Computed values

Br-substituted SrO-terminated tetragonal SrTiO3(001), initially bare, with 2.5 O per nm² each swapped for 2 Br, simulation cell with a 1.21 nm² cross-section parallel to the surface by r²SCAN+rVV10 (remark: a rebuilt layer, which a real surface needn't reach) → ⟨q_Bader⟩ before modification, lifted surface Sr bonded to 4 added Br 1.61 e, mean q_Bader(Sr) after modification, lifted surface Sr bonded to 4 added Br atoms 1.60 e, ⟨d(Sr–O)⟩ before modification (unbroken back bonds, lifted surface Sr bound to 4 added Br) 2.756 angstrom, mean interatomic distance r(Sr–O) in the modified structure for intact back bonds of outward-displaced surface Sr coordinated by 4 added Br 2.475 angstrom
HF-covered 4H-SiC(11-20) (11.2 HF per nm², starting from the bare surface), simulation cell with a 1.07 nm² cross-section parallel to the surface by r²SCAN+rVV10 (remark: a rebuilt layer, which a real surface needn't reach) → initial-state mean Bader charge of the surface silicon atoms that go on to bond 1 added F 2.77 e, mean Bader charge of surface Si bonded to 1 added F, after modification 3.05 e, initial mean bond distance to back-bonded C neighbors, intact bonds, for surface Si that takes up 1 added F 1.805 angstrom, post-modification average Si–C back-bond distance (unbroken bonds) at surface Si sites with 1 added F 1.857 angstrom
Si(111), with one OH on each top Si atom, after replacing 0.9 OH per nm² by Cl, 1.15 nm² cell by r²SCAN+rVV10 → initial-state mean Bader charge of the surface silicon atoms that go on to bond 1 added Cl 0.87 e, mean Bader charge of surface Si bonded to 1 added Cl, after modification 0.48 e, avg. Si-Si back bond length, surface before modification, intact bonds, surface Si with 1 added Cl 2.351 angstrom, d_bb(Si–Si), mean over intact back bonds, after modification, surface Si bonded to 1 added Cl 2.345 angstrom